## orthorhombic Sc₄YSb₅ (Immm)
r²SCAN+rVV10 results
N(E_F) including spin-orbit coupling: 0.14 per eV per atom

## orthorhombic ordered YSn₀.₅Si₀.₅ (Amm2)
r2SCAN meta-GGA results
N(E_F) including spin-orbit coupling: 0.46 per eV per atom

## tetragonal Fe₅W (P4/mmm)
r2SCAN meta-GGA results
N(E_F) including spin-orbit coupling: 0.66 per eV per atom
cohesive energy with SOC: 5.03 eV per atom

## orthorhombic Tl₂AgBa₃ (Cmmm)
r2SCAN meta-GGA results
N(E_F) including spin-orbit coupling: 0.50 per eV per atom